Calculated properties

Sr$_5$Cr$_5$O$_{14}$ (P$\bar{3}$m1) was studied in PBE+U, where its formation energy equals -2.64 eV/atom.

MgZn$_2$S$_3$ (P3m1) was studied in DFT (PBEsol), where its formation energy equals -1.00 eV/atom.

BiSbSe2 (P3m1) was studied in DFT-LDA, where its formation energy equals -0.23 eV/atom.

BaFe$_2$Te$_3$ (Cmcm) was studied in PET-OMat-S (machine-learned potential), where its formation energy equals -0.50 eV/atom.

Within DFT (r2SCAN), HfP$_2$S$_6$ (Fdd2) is found to have a formation energy of -0.83 eV/atom.

Within DFT-LDA, Ta$_4$CBr (P4mm) (remark: doubtful: it includes the strain energy of another functional's geometry) is found to have a formation energy of -0.09 eV/atom.

Within DFT (PBE), TeSe (C2) (C2 chemical order, 33% hetero-pairs) (remark: doubtful: it includes the strain energy of another functional's geometry) is found to have a formation energy of 0.04 eV/atom.

Within DFT (r2SCAN), PdPtSi (P-62m) is found to have a formation energy of -0.74 eV/atom.

Ge$_7$C$_5$ (R3) was studied in DFT (PBEsol), where its formation energy equals 0.54 eV/atom.

CuGaO$_2$ (copper(I) gallium oxide) (P4mm) was studied in PBE+D3(BJ), where its formation energy equals -0.74 eV/atom.

Lu$_2$ScTl$_9$ (P$\bar{3}$m1) was studied in RPBE, where its formation energy equals -0.03 eV/atom.

Within DFT-LDA, CdZnSSe (P3m1) is found to have a formation energy of -0.66 eV/atom.

Pb$_4$Sb$_2$S$_5$Te$_2$ (R$\bar{3}$m) was studied in vdW-DF-cx (remark: doubtful: it includes the strain energy of another functional's geometry), where its formation energy equals -0.48 eV/atom.

Within DFT (PBEsol), HfSnO$_4$ (Cmmm) is found to have a formation energy of -2.70 eV/atom.

Ni$_3$Ag$_3$GaBi (Pmm2) was studied in DFT (PBE), where its formation energy equals 0.12 eV/atom.

TaZrV$_2$Si$_4$ (Pmm2) was studied in DFT (PBEsol), where its formation energy equals -0.38 eV/atom.